Computed values

With r²SCAN, we obtain for monoclinic strontium lutetium tantalum oxide Sr2LuTaO6 (P21/c, no. 14) a convex hull distance ΔE_hull of 0.0 meV atom⁻¹, a cohesive energy of 6.77 eV/atom, a density of 7.56 g cm⁻³ and an E_form (SOC) of -3.479 eV/atom. Calculations on tetragonal Sr-Ag-In-Al compound Sr2Ag4In3Al (P-4m2, no. 115) with r²SCAN yield a stiffness coefficient c11 of 69.8 GPa, a stiffness coefficient c12 of 39.8 GPa, a stiffness coefficient c13 of 54.1 GPa, a stiffness coefficient c33 of 77.6 GPa and a stiffness coefficient c66 of 19.4 GPa. Calculations on orthorhombic Sr-Ca-Rh compound Sr2CaRh (Cmcm, no. 63) with r²SCAN+rVV10 yield a bulk modulus B of 23 GPa. With r²SCAN, we obtain for orthorhombic calcium palladium antimonide CaPd5Sb3 (Cmcm, no. 63) a DOS at the Fermi level of 0.40 per eV per atom. With r²SCAN+rVV10, we obtain for tetragonal barium mercury antimonide BaHg3Sb (I4mm, no. 107) a calculated band gap in the presence of spin-orbit coupling of 0.00 eV. With r²SCAN, we obtain for tetragonal Rh-Zn-Al compound RhZn2Al (I4/mmm, no. 139) a resistivity × MFP, worst axis of 19.8 ×10⁻¹⁶ Ω m². Calculations on MgCo6Ga6 (Immm) with r²SCAN yield an atomic volume of 13.4 Å3/atom. Calculations on cubic radium lanthanum platinum oxide Ra2LaPtO6 (Fm-3m, no. 225) with r²SCAN yield a magnetization M of 0.10 μB/atom. Calculations on Ca6SnO8 (Fm-3m) with r²SCAN yield a stiffness coefficient c11 of 205 GPa, a stiffness coefficient c12 of 59.9 GPa and a stiffness coefficient c44 of 69.5 GPa. With r²SCAN, we obtain for trigonal FrCm(SeO4)2 (P-3, no. 147) an electron effective mass for density of states calculations of 0.61 m_0, a 300 K effective density of conduction-band states N_C of 1.2e+19 cm^-3, an energy difference from the first conduction band to the next with the same spin of 0.41 eV, an effective mass of a hole (m*_h) of 21 m_0, a hole density-of-states effective mass of 16 m_0 and an effective valence band density of states (300 K) of 1.6e+21 cm^-3. With r²SCAN, we obtain for rhombohedral Fe-Co compound Fe4Co3 (R-3m, no. 166) a position of the reflectivity dip of 480 nm and a dip reflectance of 51 %. Calculations on TlS2AtO8 (C2/m) with r²SCAN yield a S–O nearest-neighbor distance of 1.44 Å, an At–O nearest-neighbor distance of 2.22 Å and a Tl–O nearest-neighbor distance of 2.86 Å. With r²SCAN, we obtain for orthorhombic Ac2 B3 Na3 O9 (Amm2, no. 38) an E_form of -2.86 eV/atom. With r²SCAN, we obtain for tetragonal Hf-Zn compound Hf4Zn (I4/mmm, no. 139) a Hf 5d orbital occupancy per atom of 3.1, a band center ε_5d − E_F of occupied Hf states of -1.65 eV, a Zn 3d orbital occupancy per atom of 9.9 and a band center ε_3d − E_F of occupied Zn states of -7.38 eV. Calculations on tetragonal Nb-Rh-Ir compound Nb2RhIr (P4/mmm, no. 123) with r²SCAN yield a bulk modulus B of 255 GPa. Calculations on trigonal platinum antimonide Pt3Sb2 (P-3m1, no. 164) with HSE yield a calculated band gap in the presence of spin-orbit coupling of 0.00 eV.